Simulation summary

Ga-Sn-O glass (cation ratio Ga:Sn = 58:42) / r2SCAN+rVV10 (remark: a learned potential made the glass) / material density 5.920 g cm⁻³ / Young modulus 132.097 GPa / mean coordination of the cations 5.198 / avg. bond length 1.983 angstrom / per-atom formation energy -1.883 eV atom⁻¹
In-Zn-Al-O glass (cation ratio In:Zn:Al = 57:29:14) / r2SCAN+rVV10 (remark: a learned potential made the glass) / mean Born effective charge of aluminum 2.82 e / mean Born effective charge of indium 3.22 e / mean Born effective charge of oxygen -2.10 e / mean Born effective charge of zinc 2.13 e